DFT results

According to r2SCAN meta-GGA, TaSb3O7 (space group C2221) has an atomic volume of 14.8 Å³ per atom.

At the r2SCAN meta-GGA level, Al3GaN4 (space group Pm) shows an atomic volume of 10.6 Å³ per atom.

At the r2SCAN meta-GGA level, Cu2GeSeS2 (space group Cc) shows a bulk elastic modulus of 77 GPa.

According to r2SCAN0, Rh8Ga7BiF48 (space group R-3) has a heat of formation of -2.48 eV per atom.